DFT results

A (0001) slab of ordered PdTe1.5S0.5 (P6_3/mmc) was studied in r2SCAN+rVV10, where its work function equals 4.95 eV.

Within DFT-r2SCAN, a (103) slab of MoSi (P4/nmm) is found to have a work function of 4.46 eV.

A (201) slab of titanium monoantimonide (TiSb) (P2_13) was studied in DFT-r2SCAN, where its work function equals 4.26 eV.

A (11-21) slab of YZr2 (P6/mmm) was studied in DFT-r2SCAN, where its work function equals 3.23 eV.

A (10-14) slab of Sc2HfN (R-3m) was studied in DFT-r2SCAN, where its work function equals 3.47 eV.

The (001) surface of Hf10PdC8S4 (P2/m) was studied in DFT-r2SCAN, where its work function equals 5.76 eV.

Within DFT-r2SCAN, the (10-12) surface of CdHf2Zr2N3 (P63/mmc) is found to have a work function of 3.26 eV.

Within DFT-r2SCAN, a (001) slab of Ni3Hg2Ga2 (I4/mmm) (without spin polarization) is found to have a work function of 4.32 eV.

Within DFT-r2SCAN, the (010) surface of AcNiC2 (Pmc21) (no spin) is found to have a work function of 2.62 eV.

Within DFT-r2SCAN, a (010) slab of FeAl3Si2 (Pbcn) (without spin polarization) is found to have a work function of 4.32 eV.

Within DFT-r2SCAN, a (10-10) slab of LiIrAsP (P6_3mc) is found to have a work function of 3.84 eV.

A (121) slab of TaFeSi2 (Pbam) was studied in DFT-r2SCAN, where its work function equals 4.53 eV.

A (100) slab of V7Te10 (P-1) was studied in r2SCAN+rVV10, where its work function equals 5.03 eV.

Within r2SCAN+rVV10, a (101) slab of CaAu3Ga4 (P4/mmm) is found to have a work function of 3.66 eV.

Within DFT-r2SCAN, a (110) slab of ThPaN2 (P4/mmm) is found to have a work function of 2.21 eV.

A (101) slab of L10 FeNi (P4/mmm) was studied in DFT-r2SCAN, where its work function equals 4.90 eV.

Within DFT-r2SCAN, a (001) slab of Pd2SiSb (P2_1/m) is found to have a work function of 4.72 eV.

Within DFT-r2SCAN, a (010) slab of LaGa6 (C2/m) is found to have a work function of 3.91 eV.

The (100) surface of PtSbAs (Pbca) was studied in r2SCAN+rVV10, where its work function equals 4.98 eV.

Within DFT-r2SCAN, the (0001) surface of Ni2PtGa3 (P6/mmm) (no spin) is found to have a work function of 4.43 eV.

Within DFT-r2SCAN, a (101) slab of α-titanium(II) oxide (C2/m) is found to have a work function of 2.73 eV. As measured, TiO (phase not stated) has a work function of 4.7 eV (photoemission spectroscopy).

Within DFT-r2SCAN, a (0001) slab of LaCuSi (P6_3/mmc) is found to have a work function of 1.75 eV.

Within DFT-r2SCAN, a (110) slab of OsGe (P2_13) is found to have a work function of 5.14 eV.

Within DFT-r2SCAN, the (001) surface of MnCu3As2 (P4/nmm) is found to have a work function of 4.77 eV.

Within DFT-r2SCAN, a (013) slab of TaPd2 (Immm) is found to have a work function of 4.69 eV.

A (010) slab of MgNi2O3(O2) (Cmcm) was studied in DFT-r2SCAN, where its work function equals 4.76 eV.

Within DFT-r2SCAN, a (001) slab of Mo2GaB2 (Pmmn) is found to have a work function of 3.99 eV.

Within DFT-r2SCAN, the (0001) surface of Rb3Sc8S12 (P-3m1) is found to have a work function of 1.78 eV.

A (111) slab of Pt5InSi (P4/mmm) was studied in DFT-r2SCAN, where its work function equals 4.94 eV.

A (111) slab of Ti3O (Pmma) was studied in DFT-r2SCAN, where its work function equals 3.83 eV.

Within RPBE, a (001) slab of NiIn3 (P4/nmm) (without spin polarization) is found to have a work function of 3.64 eV.

A (20-21) slab of Ru3Al (P6_3/mmc) was studied in DFT-r2SCAN, where its work function equals 4.82 eV.